DFT results

crystal; system; method; remark; E_seg at the most stable site vs. the same site type in bulk NiAl (negative if bound) [eV]
magnesium on the Al sublattice at the Σ3 (111)[1-10] symmetric tilt grain boundary in NiAl with the CsCl structure; 1.76 at/nm² of solute; r²SCAN; not checked against measurements; -0.33